Computed values

orthorhombic Mn4Pt2LiCu [No. 21]
functional: SevenNet-l3i5 (machine-learned potential)
E_form: -0.1 eV/atom

Ag2GeS2Te [Imm2]
functional: PET-MAD-S 1.6 (machine-learned potential)
E_form: -0.2 eV/atom

monoclinic ordered TiSe0.25Te1.75 [No. 6]
functional: rev-vdW-DF2
E_form: -0.7 eV/atom

cubic Na3SbTe4 [No. 217]
functional: SevenNet-l3i5+D3(BJ) (machine-learned potential)
E_form: -0.6 eV/atom

trigonal SiSb4Se7 [No. 164]
functional: rev-vdW-DF2
E_form: -0.2 eV/atom

cubic LaO2 [No. 225]
functional: SevenNet-l3i5 (machine-learned potential)
E_form: -2.7 eV/atom

hexagonal CaAgAs [No. 187]
functional: PET-OMat-S (machine-learned potential)
E_form: -0.7 eV/atom

tetragonal Ir3Co4Ni [No. 99]
functional: optPBE-vdW
E_form: 0.0 eV/atom

tetragonal TaAsS [No. 129]
functional: MACE-MPA-0 (machine-learned potential)
E_form: -0.4 eV/atom

triclinic TeSe3O [No. 1]
functional: PBEsol
E_form: -0.2 eV/atom

rhombohedral LiAuH2 [No. 166]
functional: RPA@r²SCAN
E_form: -0.2 eV/atom

rhombohedral Sn7Si4C3 [No. 160]
functional: r2SCAN
E_form: 0.5 eV/atom

orthorhombic YInIr2O7 [No. 74]
functional: BLYP
remark: doubtful: it includes the strain energy of another functional's geometry
E_form: -1.8 eV/atom

hexagonal TiMo2TaTe8 [No. 187]
functional: r²SCAN+rVV10
E_form: -0.4 eV/atom

monoclinic Sr3Mg2P4 [No. 12]
functional: PBEsol
E_form: -1.0 eV/atom

tetragonal CuFeBi [No. 129]
functional: HSE06
remark: doubtful: it includes the strain energy of another functional's geometry
E_form: 0.1 eV/atom

tetragonal Sc4ZrCd5 [No. 123]
functional: PBEsol
E_form: -0.3 eV/atom

CsCuC2 [P4/mmm]
functional: RPA@r²SCAN
E_form: 0.2 eV/atom

rhombohedral W2CoAl3 [No. 166]
functional: PBEsol
E_form: -0.2 eV/atom

trigonal ordered Ta0.5Nb0.5C [No. 164]
functional: PBEsol
E_form: -0.4 eV/atom

Fe4CoIn2 [R-3m]
functional: r2SCAN
remark: doubtful: it includes the strain energy of another functional's geometry
E_form: 0.1 eV/atom

triclinic Al2Si4Se11 [No. 2]
functional: r²SCAN+D3(BJ)
E_form: -0.5 eV/atom

monoclinic K7Au5Sb4O16 [No. 3]
functional: SevenNet-0 (machine-learned potential)
E_form: -1.2 eV/atom

WNi2Si2 [I4/mmm]
functional: RPA@r²SCAN
E_form: -0.1 eV/atom